With rev-vdW-DF2, we obtain for the surface reaction CH3CCHC(CH3)O_ads → CH3CCHC(CH2)O_ads + H_ads on single-crystal Mo(110) (remark: not checked against measurements) a reaction energy with each species adsorbed separately of -0.55 eV.